Crystal	Symmetry	Case	Method	Remark	Result
non-crystalline In–Ga–Zn oxide with [In]:[Ga]:[Zn] = 4:1:1	-	In atom (bonded to 5 O; 2.96 Å from the defect) at interstitial H (charge -1; as H on metal; nearest metals Zn at 1.6 Å, In at 2.4 Å, Ga at 2.9 Å, In at 3.0 Å and In at 3.0 Å)	LAK on r2SCAN geometries	such values missed their lab check, which had only other elements; a learned potential made the glass; usually not the lowest form at this charge	¹¹⁵In NMR quadrupolar coupling parameter C_Q 176 MHz
baddeleyite (ZrO2)	-	N-Cl pair (N_O–Cl_O), charge -1, spin 1/2, on the O site with 4 Zr at a mean 2.21 Å and the O site with 3 Zr at a mean 2.09 Å, about C1 symmetry, nucleus: Zr with 7 O at 2.04 to 2.31 Å, 3.27 Å from the atom with the most spin	DD-PBE0 on HSE06 geometries	hardly checked against measurements for such a metal; the orbital term is left out, and may be large; the isotropic part lacks core polarization	axial hyperfine parameter b of ⁹¹Zr (defined by A∥ = a + 2b) -0.73 MHz
AlI3* → AlI2* + I* on Al-precovered Al/Rh-terminated RhAl(110) (15.8 Al/nm²)	-	1.01 nm² of surface per periodic cell	r2SCAN+rVV10//rev-vdW-DF2	the same calculation in rev-vdW-DF2 missed its lab check on clean surfaces' barriers; the surface itself rearranges	energy barrier for the surface reaction from the adsorbed initial state 0.03 eV; apparent activation barrier, referenced to the gas-phase reactant -1.99 eV
Si(100)-(2×1), with one Cl on each dimer atom	-	one impact of a neutral 50 eV Xe atom, incident along the normal, on a line that passes 1.91 Å from Si 1.2 Å below the top and 0.14 Å from Si 2.5 Å below the top, slab at 0 K, at the moment of the greatest force on the projectile	r2SCAN+rVV10 on r2SCAN geometries	not checked against measurements; one trajectory, not a mean	potential energy relative to the slab at rest and the projectile at infinity 15.62 eV
β-Si3N4	#176	C-C pair (C_Si–C_Si), spin-polarized, total moment 0 μB at charge state 0 and 1 μB at charge state -1, not the lowest-energy structure but a metastable one at charge state -1	DD-r2SCAN + one-dimensional multiphonon theory with HSE06 coupling	one charge is never the lowest (negative U); the pair isn't bound at some charges; other routes probably dominate; such values missed their lab check badly, and real capture can be far faster	hole capture cross section by direct multiphonon emission at room temperature for the defect in charge state -1 3.4e-24 cm²
theta-Al2O3	-	N-Mg pair (N_O–Mg_Al), most stable geometry for each charge state	DFT-r2SCAN	not checked against measurements	V_rel (q = +1, EF = VBM) 8.3 Å^3; relaxation volume ΔV_rel of the +1 charge state, Fermi energy at the conduction band edge 15.4 Å^3
amorphous In-Ga-Zn oxide (In:Ga:Zn = 2:1:2)	-	O atom (bonded to 2 In and 2 Zn; 3.51 Å from the defect) at an O vacancy (charge 0; the missing O was bonded to 3 In and 1 Zn; nearest metals In at 1.7 Å, Zn at 1.8 Å, In at 2.1 Å, In at 2.6 Å and Zn at 3.5 Å)	DFT-r2SCAN	such values missed their lab check; a learned potential made the glass	¹⁷O quadrupolar coupling constant C_Q 1.46 MHz; ηQ 0.56
H-terminated Ge(111) (one H per surface Ge atom)	-	ordered monolayer of the alkyne C20H38 (Ge-H* + R-C≡CH → Ge-CH=CHR*, R = octadecyl), coverage 3.61 molecules nm⁻², 1 per surface cell	optB88-vdW on rev-vdW-DF2 geometries	not checked against measurements	energy of reaction per attached molecule starting from the unfunctionalised substrate and the gas (negative if downhill) -4.03 eV
bixbyite In2O3(001) capped with amorphous Al2O3	-	W on In's site with added H (charge +4; at the interface; nearest its centre are O at 0.9 Å, H at 1.5 Å and W at 1.5 Å) in a stack	PBEsol on HSE06 geometries	atoms' shifts narrowly missed their lab check; one small model of the interface; includes a wider rearrangement of the stack	initial-state O 1s XPS shift produced by the defect at a single atomic site 0.9 Å from its center 2.67 eV; initial-state O 1s XPS shift produced by the defect at a single atomic site 2.3 Å from its center 2.49 eV; defect-induced O 1s BE shift without final-state effects (one atom 2.4 Å from the defect center, lower signed value of the 2 site types there) 1.64 eV; defect-induced O 1s XPS binding energy shift in the initial-state approximation for the one atom of the higher-valued of 2 types located 2.4 Å from the center of the defect 1.78 eV; initial-state Al 2p XPS shift produced by the defect at a single atomic site 2.6 Å from its center 1.22 eV; initial-state O 1s XPS shift produced by the defect at a single atomic site 2.6 Å from its center 0.23 eV
substrate-free GeO2 film (tetragonal rutile, P42/mnm) with (110) orientation and 4 layers of cations	-	2×1 cell of area 36 Å², 1 O added to each side in a peroxo configuration	r2SCAN+rVV10	not checked against measurements	d_1,2 (cation layers numbered from the surface, mean of both surfaces) 3.121 angstrom; d_2,3 (cation layers numbered from the surface, mean of both surfaces) 3.121 angstrom
three-N-backbonded Ga dangling bond plus OH near the interface between SiO2 and the polar faces of GaN	-	0.7 Å deep in GaN, interface 1, Ga-face (0001) GaN/SiO2	DFT-r2SCAN	one site in one model; one charge is only metastable; a lower structure may be missing; the passivant also bonds to other atoms; its depth differs with its charge; the same calculation in HSE06 missed its lab check	Fermi level position above the GaN VBM where the stable charge state changes between +1 and 0 -0.77 eV
gas-phase dissociative ionization e⁻ + Cu(acac)(py) → Cu(py) + acac⁺ (rearranged) + 2 e⁻	-	acac: acetylacetonato, py: pyridine	r2SCAN-D4//ωB97X-D3(BJ)	not checked against measurements	thermochemical threshold Eth(0 K) 12.58 eV
non-crystalline In–Ga–Zn oxide with [In]:[Ga]:[Zn] = 1:2:1	-	Ga atom (bonded to 5 O; 3.50 Å from the defect) at interstitial H (charge -1; as a hydroxyl; nearest metals Zn at 2.3 Å, Zn at 2.4 Å, Zn at 2.6 Å, Ga at 2.8 Å and Ga at 3.5 Å)	DFT-r2SCAN	not checked against measurements; a learned potential made the glass; metals trap two of the electrons, and in HSE06 such forms are almost never as stable as charge +1; includes a lasting rearrangement of the glass; without the cell's charged background, about 0.2 eV higher per unit of positive charge; with the core hole its sign may differ	initial-state chemical shift of the Ga 1s binding energy from its mean in the defect-free film -0.08 eV; initial-state Ga 1s core-level binding energy shift relative to the same atom in the defect-free structure -0.06 eV
P-4m2 InAlP2 doped with 1.4×10^21 cm^-3 Se on P sites (6.25% substitution)	-	ordered alloy supercell, periodic charge-neutral doping, pristine r2SCAN lattice constants, SOC not included	TASK on r2SCAN geometries	not checked against measurements	EF − EC (rigid-band approximation, undoped host at the same electron concentration) 0.275 eV; electronic density of states at EF from the undoped band structure, rigidly filled with the same number of conduction electrons 6.9e+21 per eV per cm³
polar Pca2₁ phase of HfO2 with 6.25 cat.% Ce	-	biaxially strained (+1%) (001) film, single Hf30Ce2O64 SQS, coherent polarization reversal, O-crossing path through Pbcm (cation planes traversed)	DFT-PBEsol	not checked against measurements	transition-state energy for polarization switching, relative to the initial polar state 169.5 meV per formula unit; total energy change on polarization reversal with the dopant configuration frozen -0.1 meV per formula unit; ferroelectric polarization Ps along c, half of the total reversal 2P_s 70.2 μC/cm2
Ni(PF3)4* → Ni(PF3)3* + PF3* on CH3-precovered (2.4 nm⁻²) Al/Ni-terminated NiAl(110)	-	1.64 nm² of surface per periodic cell	harmonic transition-state theory on r2SCAN+rVV10//rev-vdW-DF2	the same calculation in rev-vdW-DF2 missed its lab check on clean surfaces' barriers; may be too fast, as any rise to the separated fragments isn't counted	log₁₀ of the forward rate constant kf (s⁻¹) at 200 °C -2.0; log₁₀ of the forward rate constant kf (s⁻¹) at 300 °C 0.7; log₁₀ of the forward rate constant kf (s⁻¹) at 400 °C 2.6; log10(reaction probability per collision from the gas) at 300 °C, site blocking by the layer ignored -11.1
gas-phase dissociative ionization e⁻ + HfMe(NMe2)2 → HfMe(NMe2) + NMe2⁺ (rearranged) + 2 e⁻	-	-	PBE0-D3(BJ)//ωB97X-D3(BJ)	not checked against measurements; the spin-orbit correction may lower a closed shell slightly too much	thermochemical threshold Eth(0 K) 9.79 eV
*SiH3N(C(CH3)(NCH(CH3)2))(CH(CH3)2) → *SiH2N(C(CH3)(NCH(CH3)2))(CH(CH3)2) + *H step on copper (111)	-	-	harmonic transition-state theory on r2SCAN+rVV10//rev-vdW-DF2	the same calculation in rev-vdW-DF2 missed its lab check on barriers; a lower, chelated state may have been missed	log₁₀ of the forward rate constant kf (s⁻¹) at 200 °C 13.0; log₁₀ of the forward rate constant kf (s⁻¹) at 300 °C 13.1; log₁₀ of the forward rate constant kf (s⁻¹) at 400 °C 13.1
reaction Rh(acac)(cod)* + O* → Rh(acac)* + cyclo[CH(O)CH2CH2CHCHCH2CH2CH]* on Rh(111) precovered with 5.1 O per nm²	-	1.57 nm² cell, acac: acetylacetonate, cod: 1,5-cyclooctadiene	RPBE//rev-vdW-DF2	the barrier may be far too high, as the path may not begin at the reactant's lowest pose; the path may rise further; only an estimate, as no saddle converged	activation energy relative to the separately adsorbed reactants 3.18 eV
TiTaN2	I41/amd	In migration by the vacancy mechanism, an ordered alloy, on N's site, paired with a vacancy of N	optB86b-vdW on r2SCAN geometries	not checked against measurements; activation energies built on it missed their lab check	migration energy along [010] 2.32 eV; upper bound on the migration barrier for three-dimensional diffusion 2.40 eV; maximum saddle-point energy of the dopant-moving jumps, with the lowest dopant–vacancy pair as zero 1.19 eV
gas-phase reaction PtBr4 → PtBr3 + Br	-	-	a collision-limit estimate on CCSD(T)//PBE0-D3(BJ)	not checked against measurements; a ground state's spin is unsure; the program warned about an electronic state	upper-bound log10 k(p→∞) at 200 °C, with k in s⁻¹ 2.2; upper-bound log10 k(p→∞) at 300 °C, with k in s⁻¹ 4.8; upper-bound log10 k(p→∞) at 400 °C, with k in s⁻¹ 6.5
HCO on Ru(0001) with 9.8 preadsorbed O atoms per nm²	-	1.02 nm² of surface per periodic cell	optB88-vdW//rev-vdW-DF2	the same calculation in rev-vdW-DF2 missed its lab check on clean surfaces	E_f [CH4(g)/H2O(g)/H2(g) reference] 1.64 eV
gas-phase ligand exchange between TaH2Cl3 and SiH4 to form TaH3Cl2 and SiH3Cl	-	-	transition-state theory with Eckart tunneling on PBE0-D3(BJ)//ωB97X-D3(BJ)	not checked against measurements	log10 of the high-pressure-limit rate constant (cm³ molecule⁻¹ s⁻¹) at 100 °C -23.7; log10 of the high-pressure-limit rate constant (cm³ molecule⁻¹ s⁻¹) at 200 °C -21.5; log10 of the high-pressure-limit rate constant (cm³ molecule⁻¹ s⁻¹) at 300 °C -20.1; log10 of the high-pressure-limit rate constant (cm³ molecule⁻¹ s⁻¹) at 400 °C -19.0
Si3Ge (P-4m2) with Tl on 6.25% of the Ge sites (7.5×10²⁰ cm⁻³)	-	ordered alloy, periodic array of neutral dopants, at the undoped r2SCAN lattice, no spin-orbit coupling	DFT-r2SCAN	not checked against measurements	E_VBM − EF 0.255 eV; distance of the Fermi level below the bottom of the conduction band 0.659 eV
silicon-doped cubic BN (space group F-43m), 3.12% N-site substitution, 2.7×10²¹ cm⁻³	-	periodic impurity array (q = 0), undoped r2SCAN latt. params., site sym. 3m, w/o SOC	DFT-r2SCAN	not checked against measurements; another form is close in energy, and other methods may prefer it; other states lie between the host-like edges	computed shift in bandgap energy from the undoped to the doped crystal (host-like band edges) 0.414 eV
GaP	-	Sb-for-Ga substitution (Sb_Ga), charge -1, spin 1/2, about C3v symmetry, nucleus: Sb with 3 P at 2.59 Å, part of the defect and with the most spin	DD-PBE0 on HSE06 geometries	-	¹²¹Sb NQCC 353 MHz; ∫(ρ↑ − ρ↓) dV over the atom's Voronoi cell 0.313 electrons
substitutional tungsten (W_Ga) with additional hydrogen near the a-HfO2/a-InGaZnO4 heterointerface	-	distance from interface 1 into the amorphous InGaZnO4: 1.4 Å	DFT-HSE06	one site in one model; this method missed its lab check	isotropic HFCC (183W) of the atom with the largest spin population, charge state +1 -154.6 MHz
a-InZnO (In:Zn = 1:1)	-	O atom (bonded to 4 In; 3.95 Å from the defect) at an O vacancy (charge +2; the missing O was bonded to 2 In and 2 Zn; nearest metals Zn at 2.1 Å, Zn at 2.2 Å, In at 2.3 Å, In at 2.8 Å and In at 3.3 Å)	HSE06 on r2SCAN geometries	such values missed their lab check; a learned potential made the glass	¹⁷O quadrupolar coupling constant C_Q 2.55 MHz
gaseous RhCp(CO)(NMe3)	-	name: carbonyl(cyclopentadienyl)(trimethylamine)rhodium	binary-encounter-Bethe (BEB) theory on G0W0 levels//ωB97X-D3(BJ)	not checked against measurements	maximum total EI cross section 35.5 Å²; position of the maximum in the electron ionisation cross-section 74 eV
non-crystalline In–Ga–Zn oxide with [In]:[Ga]:[Zn] = 10:1:1	-	In atom (bonded to 4 O; to 5 O without the defect; 2.55 Å from the defect) at an O vacancy (charge +2; the missing O was bonded to 4 In; nearest metals In at 2.1 Å, In at 2.2 Å, In at 2.5 Å, In at 2.6 Å and Zn at 3.4 Å)	HSE06 on r2SCAN geometries	such values missed their lab check, which had only other elements; a learned potential made the glass	¹¹⁵In NMR quadrupolar coupling parameter C_Q 145 MHz
O vacancy with added 2 H near the interface of SiO2 on Si0.5Ge0.5(001) strained to Si	-	0.3 Å deep in Si0.5Ge0.5, measured from interface 1	TASK	one site in one model; shallow levels aren't counted	lowest-energy charge state over the entire Si0.5Ge0.5 bandgap 0.00 e
beta-Ga2O3	-	Li-F pair (Li_Ga–F_O), charge +1, spin 1, on the Ga site with 4 O at a mean 1.84 Å and the O site with 3 Ga at a mean 1.91 Å, about Cs symmetry, nucleus: O with 3 Ga at 1.85 to 2.00 Å, 2.48 Å from the atom with the most spin, mean of 2 alike	PBEsol on HSE06 geometries	-	Fermi contact hyperfine coupling a_iso of ¹⁷O -13.7 MHz; ¹⁷O anisotropic HFCC A_aniso (A∥ = A_iso + 2A_aniso) -16.6 MHz; ¹⁷O nuclear quadrupole coupling e²Qq/h 2.03 MHz; ∫(ρ↑ − ρ↓) dV over the atom's Voronoi cell 0.206 electrons